Calculated properties

Compound, Space group, Functional, Result
Cs3Rb2PuF9, P-3m1, r²SCAN, hull distance 54 meV atom⁻¹; cohesive energy per atom 4.22 eV/atom; ρ 4.31 g cm⁻³; formation enthalpy with spin-orbit coupling -3.251 eV/atom
Cs2RbCd2F7, I4/mmm, HSE06, calculated energy band gap 5.71 eV
ScNiAlN, P4/nmm, r²SCAN, second-order elastic constant C11 200 GPa; second-order elastic constant C12 127 GPa; second-order elastic constant C13 114 GPa; second-order elastic constant C33 272 GPa; second-order elastic constant C44 53.9 GPa; second-order elastic constant C66 108 GPa
Y2Co5B4, Fmmm, r²SCAN, color coordinate L* 76; CIE a* 1; b* 6; C*ab 6